crystal, system, theory, remark, result
Si2N2O glass, "one H2 molecule, one cell's permeation bottleneck, transition state, inside a 5 Si/5 N ring, center 2.09 Å from the nearest original glass atom position, tightest contact 2.21 Å from H to O", r2SCAN+rVV10, a learned potential made the glass, net molecular charge (Bader) -0.03 e; internuclear distance of the molecule's bond 0.740 angstrom; maximum displacement d_max of any glass atom 0.20 angstrom; glass strain energy 0.18 eV
single Ru adatom on Ta(110) with Zn in a quarter of its top layer, -, transition-state theory on r2SCAN+rVV10, "not checked against measurements; the added element's arrangement is assumed; the prefactor is assumed, and may be tenfold off", "k_ex per path, adatom ↔ surface atom (T = 25 °C) 0.00012 s⁻¹; k_ex per path, adatom ↔ surface atom (T = 100 °C) 0.24 s⁻¹; k_ex per path, adatom ↔ surface atom (T = 250 °C) 1400 s⁻¹; k_ex per path, adatom ↔ surface atom (T = 400 °C) 170000 s⁻¹"
the reaction N2H4* → NH2NH* + H* on Mo(110) precovered with 3.6 Br per nm², 1.12 nm² cell, harmonic transition-state theory on optB88-vdW//rev-vdW-DF2, the same calculation in rev-vdW-DF2 missed its lab check on clean surfaces' barriers, "200 °C forward rate constant, log10(k/s⁻¹) 8.0; 300 °C forward rate constant, log10(k/s⁻¹) 8.9; 400 °C forward rate constant, log10(k/s⁻¹) 9.6; log10 of the reverse reaction rate per site in s⁻¹ at unit coverages and 300 °C -0.5"
α-Al2O3, "La dopant on an Al site (LaAl), q = +2, S = 1, approximate C1 symmetry", r2SCAN on HSE06 geometries, -, N↑ − N↓ summed over all Al atoms -0.03 electrons; N↑ − N↓ summed over all La atoms 0.06 electrons; N↑ − N↓ summed over all O atoms 1.97 electrons
InGaZnO4 in the amorphous phase, "Zn atom (bonded to 4 O; 3.48 Å from the defect) at an O vacancy holding one H (charge +1; as H on metal; the missing O was bonded to 3 In; nearest metals In at 2.0 Å, In at 2.1 Å, In at 2.3 Å, Zn at 3.1 Å and In at 3.1 Å)", DFT-r2SCAN, such values missed their lab check; a learned potential made the glass, ⁶⁷Zn quadrupolar coupling constant C_Q 23.0 MHz; asymmetry parameter of the nuclear quadrupole interaction 0.73
[1-100] symmetric tilt grain boundary with boundary plane (11-25) in hcp Ru, -, PBEsol + Landauer transport, the same calculation in r2SCAN missed its lab check, AR 0.641 fΩ m²; average reflection probability R 53.0 %; Landauer conductance divided by cross-sectional area 0.8260 ×10¹⁵ S/m²
cleavage of the Si–Ge bond by aqueous HF2⁻ in the SiHF2-GeH3 cluster model of SiGe, "3 additional explicit water molecules, 1 M etchant, associative mechanism", PBE0-D3(BJ)/SMD//B3LYP-D4, this method missed its lab check, "G_rel of the reactant complex (RC) at 25 °C, with the infinitely separated reactants set to zero 30.0 kJ mol⁻¹; ΔG(INT1, adduct) at 25 °C relative to separated reactants 0.3 kJ mol⁻¹; ΔG(separated reactants → TS2) for Si–F bond formation with transfer of H at 25 °C 31.3 kJ mol⁻¹; G(INT2, adduct) − G(separated reactants) at 25 °C 26.1 kJ mol⁻¹; Gibbs free energy change from the isolated reactants to transition state 3 (silicon–germanium bond scission) at 25 °C 40.7 kJ mol⁻¹; relative Gibbs energy of IM3 at 25 °C (bond broken, new group bound to the center, separated reactants = 0) 1.0 kJ mol⁻¹"
reaction Ir(C2H4)(acac)* → Ir(acac)* + C2H4* on Ir(111), acac: acetylacetonate, RPBE//rev-vdW-DF2, "the barrier may be too low, as DFT didn't follow the whole path", energy barrier for the surface reaction from the adsorbed initial state 0.93 eV
HN(CH3)2 adsorbate on the aluminum-terminated (001) face of θ-CuAl2, -, detailed balance with unit sticking on r2SCAN+rVV10//rev-vdW-DF2, the same calculation in rev-vdW-DF2 missed its lab check on binding energies, log10(k_des/s⁻¹) at 200 °C 3.8; log10(k_des/s⁻¹) at 300 °C 6.0; log10(k_des/s⁻¹) at 400 °C 7.6
extra La atom in fluorosilicate glass (SiOF) with 7% F, "total charge +1, sample mean over the set of cells", r2SCAN+rVV10 on r2SCAN geometries, not checked against measurements; the glass is a bond-switching model; charge or spin leaves the guest in some cells; a lower path may be missing, energy barrier to migrate 10 Å from the most stable site 2.26 eV
"Mg and Hf co-doped wurtzite GaN (16.7% and 16.7% of cation sites, respectively)", "zero stress, single Ga32Mg8Hf8N48 SQS, monodomain state", DFT-HSE06, the same calculation in r2SCAN+rVV10 missed its lab check, "d33 9.8 pm/V; d31 -3.7 pm/V; d15 -3.1 pm/V; d33,f (clamped film, along c) 6.52 pm/V"
"aqueous conversion of [ZnF2(H2O)4] (octahedral, singlet) to [ZnF2(H2O)2] (tetrahedral, singlet)", H₂O(l) used to balance the equation, r2SCAN-D4/SMD//B3LYP-D4 with no outer waters, not checked against measurements, ΔG⦵ at 25 °C 0.7 kJ mol⁻¹